We ran DFT (PBEsol) on Zr2Fe2AsI (space group R3m) (at 2.5 GPa) and found that its average volume per atom is 17.1 Å^3/atom.
We ran GW (G0W0@PBE) on ScYO3 (space group P3m1) (at 10 GPa) and found that its computed band gap is 5.80 eV. As measured, ScYO3 (amorphous) has a band gap of 6.0 eV (film).
When TiMoSe2S2 (space group P-6m2, No. 187) (-3% (0001) biaxial strain) is calculated with PBE+D3(BJ), the average volume per atom is 18.2 Å^3/atom.
When Hf3CN2 (space group Cmmm, No. 65) is calculated with PET-OMat-S (machine-learned potential), the bulk modulus is 250 GPa.